Simulation summary

Q: What does r2SCAN+rVV10 give for the band of the Si-O stretch of O bonded to Hf and Si (one mode per cell) at the reacting site after the step O-H* + Hf(MeCp)2Me(OMe) → O-Hf(MeCp)2Me* + MeOH on α-cristobalite SiO2(101) with 4.9 single silanols per nm² (1.6 nm² cell) (remark: not checked against measurements; the product may have lower forms)?
A: The out-of-plane IR intensity per cell is 320 km/mol.